DFT results

Q: What does LDA give for the (100) surface of Na2CdSiSe4 [I-42m] (11.2 Å film)?
A: The electron affinity is 4.21 eV.

Q: What does LDA give for the Sn(Ni)⁰ defect (site 3 of 4) in La₃Ni₈Sn [Cm] (36-atom cell, chemical potentials of the pure elements) (remark: doubtful: it includes the strain energy of another functional's geometry)?
A: The defect formation energy is -0.04 eV.

Task: estimate the N12-SX result for ordered Cd₀.₅Hg₀.₁₂₅Zn₀.₃₇₅Se [Cm].
Answer: calculated widest gap near the Fermi level 1.344 eV and calculated gap between filled and empty levels 1.344 eV

Task: estimate the HISS result for the SrAs (100) surface [Immm] (film thickness 6.9 Å).
Answer: electron affinity 2.81 eV

Q: What does LDA give for a (100) film of Ag₈Ge (thickness: approx. 9 Å)?
A: The calculated band gap is 0.00 eV.

Q: What does GAM give for ordered ScIn₂Te₁.₅S₂.₅ [Pm]?
A: The density of states within about 0.4 eV of the Fermi level is 0.360 states/eV per atom.

Q: What does r²SCAN give for a neutral Sc vacancy in Sc2FeS4 [I41/amd] (28-atom cell, from the pure elements) (remark: doubtful: it includes the strain energy of another functional's geometry)?
A: The defect formation energy is 5.68 eV.

Task: estimate the HSEsol result for a sheet of Bi₂Sb₄SeTe₈ [C2/m] (2 ML).
Answer: calculated smallest direct gap 0.750 eV and hole mass (harmonic mean over directions) 0.545 m_e

In the lab, SiO2 (amorphous, fused silica) shows a band gap of 9.0 eV (298 K).
Task: estimate the r²SCAN result for silicon dioxide (SiO₂) [Ibam].
Answer: calculated widest gap near the Fermi level 6.439 eV and calculated gap between filled and empty levels 6.439 eV

Task: estimate the EAM (force field) result for Pt₅Ag₆ [C2/m].
Answer: volume 15.4 Å³/atom

Q: What does r²SCAN+D3(BJ) give for the CaMg₂Cu₂ (010) surface [C2/m] (film thickness 8.1 Å)?
A: The surface energy is 1.12 J/m2.

Q: What does HSE06 give for the (101) surface of Ti5GeSb2 [I4/mcm] (9.2 Å film)?
A: The density of states within about 0.2 eV of the Fermi level is 0.643 states/eV per atom.

Task: estimate the PBEsol result for Ti₄Ni₂Al₅ [P2/m].
Answer: transverse speed of sound in a polycrystal 4.149 km/s and elastic Debye temperature 554.1 K

Task: estimate the r²SCAN result for RuFeP₂ [Pmc2₁].
Answer: density of states within about 0.4 eV of the Fermi level 0.313 states/eV per atom, spin polarisation near the Fermi level -43.86 %, shear modulus (Hill average) 123.4 GPa, Young's modulus (Hill average) 309.6 GPa, largest spin moment on one atom 0.486 μB and Poisson's ratio (Hill average) 0.254

Q: What does MS-PBEl give for the V(Ga)⁰ defect (site 2 of 4) in ordered In₀.₅Ga₀.₅Se₀.₈₇₅Te₀.₁₂₅ [P1] (32-atom cell, chemical potentials of the pure elements) (remark: doubtful: it includes the strain energy of another functional's geometry)?
A: The defect formation energy is 1.96 eV.

Task: estimate the HSE06 result for Ga2Al3P5 [C2].
Answer: calculated widest gap near the Fermi level 2.296 eV and calculated gap between filled and empty levels 2.296 eV

Task: estimate the r²SCAN result for a neutral Si-on-Mg antisite in Mg3RhAl3Si2 [P31m] (54-atom cell, from the pure elements).
Answer: defect formation energy 1.21 eV

Task: estimate the HSE12 result for a (110) film of HfFeRhAl (about 9 Å thick, with Ga for the outermost Al).
Answer: net moment 0.28 μB/atom

Q: What does r²SCAN give for the Ni(Ru) defect in ruthenium dinitride (RuN₂) [Pnnm] (substitution level 1/8)?
A: The density of states within about 0.4 eV of the Fermi level is 0.388 states/eV per atom.

Task: estimate the LDA result for ordered HfSe₁.₂₅Te₀.₇₅ [Pm] (remark: doubtful: it includes the strain energy of another functional's geometry).
Answer: energy of formation -1.10 eV/atom

Task: estimate the HSE06 result for GeSi₂ [Pmna] (remark: doubtful: the k-points may have missed a band edge, or a crossing of bands).
Answer: calculated widest gap near the Fermi level 1.023 eV and calculated gap between filled and empty levels 1.023 eV

Q: What does r²SCAN+rVV10+SOC give for the V(Ta)⁰ defect in ordered Ta₀.₁₂₅Nb₀.₈₇₅ [I4/mmm] (supercell of 32 atoms)?
A: The density of states within about 0.4 eV of the Fermi level is 1.323 states/eV per atom.

Q: What does PBEsol give for the V(S)⁰ defect in shandite-type Co₃Sn₂S₂ (28-atom cell, chemical potentials of the pure elements)?
A: The defect formation energy is 2.64 eV.

Task: estimate the PBEsol result for the Li₂UTe₃ (010) surface [C2/m] (film thickness 19.1 Å).
Answer: work function 4.17 eV